Simulation summary

Calculations on NbMo2S6 (Cm) with DFT-LDA yield a density of states within about 0.2 eV of the Fermi level of 0.362 states/eV per atom.